* ZrTiSe4 (space group P-1): HISS (remark: doubtful: the cell and its end members may not have kept one structure) energy of mixing ΔE$_{mix}$ (reference states: ZrSe$_2$ and TiSe$_2$, both in space group P21/m) 27.29 meV per atom